DFT results

Formula	Space group	Case	Functional	Computed band gap [eV]
Co-Ga compound Co3Ga	I4/mmm	on the lattice of Rh3Ga	LDA	0.0